First-principles data

Compound & Symmetry & System & Method & Remark & Result \\
\hline
WMo2S6 & - & sheet & DFT (LDA) & - & conduction band minimum below the vacuum level 4.51 eV \\
Fe$_{5}$Co$_{4}$Ni & #123 & - & PET-OMat-S (machine-learned potential) & - & mean atomic volume 11.5 Å3/atom \\
rock-salt AgCl & Fm-3m & Au substituting for Ag, 1 in 16 & TPSS & doubtful: it includes the strain energy of another functional's geometry & ΔE$_{sub}$ 1.20 eV \\
platinum disulfide & - & two-dimensional structure & DFT-PBEsol & - & calculated width of the largest electronic gap close to E$_{F}$ 1.786 eV; calculated highest occupied to lowest unoccupied eigenvalue gap 1.786 eV \\
ordered Ga$_{0.5}$Al$_{0.5}$Sb & #8 & - & WC & - & D(E) averaged from about 0.2 eV below to about 0.2 eV above E$_{F}$ 0.401 states/eV per atom \\
α-silicon nitride & - & C-for-N substitution (site 4 of 4), site fraction 1/16 & DFT-PBEsol & - & ΔE$_{sub}$ 4.13 eV \\
FeNiB2 & Pmn21 & (100) surface, 4.6 Å film & RPBE & doubtful & D(E) averaged from about 0.2 eV below to about 0.2 eV above E$_{F}$ 0.470 states/eV per atom \\
(11$\bar{2}$0)-oriented ordered In$_{0.2}$Ga$_{0.8}$Sb surface & #160 & 6.7 Å thick layer & SevenNet-l3i5 (machine-learned potential) & - & surface energy σ 0.33 J m⁻² \\
ZnSiN2 & R3m & (11-20) surface, 9.2 Å film & DFT-PBE & - & surface energy σ 0.92 J m⁻² \\
Ga$_{3}$AsSb$_{2}$ & #156 & Zn-for-Ga substitution (next to 3 As and 1 Sb), site fraction 1/12 & DFT (LDA) & - & ΔE$_{sub}$ 0.29 eV \\
Mg2SSe & R-3m & (11-20) surface, 7.5 Å film & DFT-r2SCAN & - & valence band maximum below the vacuum level 5.38 eV \\
boron nitride & - & two-dimensional structure & RPBE & - & conduction band minimum below the vacuum level 1.09 eV \\
(11$\bar{2}$0)-oriented WC-type niobium nitride surface & - & 7.3 Å thick layer & DFT-PBEsol & - & ⟨d$_{NN}$⟩ 2.130 Å; film thickness t from the outermost nuclear positions 5.681 Å; shortest interatomic distance 2.041 Å \\
(100)-oriented Ag$_{2}$CuSn surface & #31 & 6.9 Å thick layer & DFT (LDA) & - & D(E) averaged from about 0.2 eV below to about 0.2 eV above E$_{F}$ 0.324 states/eV per atom \\
Hf$_{8}$S$_{11}$ClSe$_{4}$ & #156 & - & DFT (LDA) & doubtful & largest local magnetic moment (spin contribution) 0.000 Bohr magnetons \\
(001)-oriented W$_{2}$MoSi$_{6}$ surface & #21 & 6.6 Å thick layer & revPBE & doubtful: it includes the strain energy of another functional's geometry & surface energy σ 1.93 J m⁻² \\